Simulation summary

Q: What does LDA on r2SCAN+rVV10 geometries give for a c-HfO2 (111) slab in vacuum (Fm-3m, 5 cation layers) (adsorbate-free, no symmetry breaking allowed) (remark: not checked against measurements)?
A: The energy of the crystal that it was cut from relative to the bulk monoclinic (P21/c) phase is 166.0 meV per cation.

Task: estimate the r2SCAN on r2SCAN+rVV10 geometries result for a t-ZrO2 (001) slab in vacuum (P42/nmc, 8 cation layers) (indexed with a = 3.6 Å, b = 3.6 Å, c = 5.2 Å, slab cell relaxed in plane, per-area values normalized to the as-cut area, no adsorbates) (remark: not checked against measurements).
Answer: energy of the crystal that it was cut from relative to the bulk monoclinic (P21/c) phase 79.8 meV per cation

Task: estimate the r2SCAN on r2SCAN+rVV10 geometries result for a free-standing (001) slab of polar orthorhombic (Pca21) Hf0.5Zr0.5O2 with 6 cation layers (polar axis ∥ c, alternating Hf/Zr planes, 2 H2O added per face per 26 Å², +/− faces from as-cut P) (remark: not checked against measurements).
Answer: energy of the crystal that it was cut from relative to the bulk monoclinic (P21/c) phase 55.3 meV per cation